Simulation summary

nickel(001) (space group Fm3̄m, No. 225), 3.5 Å thick layer
functional: SevenNet-l3i5 (machine-learned potential)
surface energy γ: 2.0 J/m^2
expt.: Ni (Fm-3m): mean surface energy 1.86 J/m² (in ultra high vacuum or helium)

manganese(II) selenide (space group R3̄m, No. 166)
functional: HSE03
calculated width of the largest electronic gap close to EF: 2.128 eV
calculated gap between the highest occupied and lowest unoccupied levels: 2.128 eV
maximum local spin moment: 4.449 μ_B
expt.: MnSe (NaCl type, Fm-3m): band gap 2.5 eV

Sb₃ScSeTe₅ (space group Cm, No. 8), 2D slab, layer number N = 1
functional: PBE+D3(BJ)
remark: doubtful
conduction band minimum below the vacuum level: 4.0 eV

HfV₃(100) (space group Cmmm, No. 65), 9.2 Å thick layer
functional: GGA-PBEsol
E_vac − EF: 3.6 eV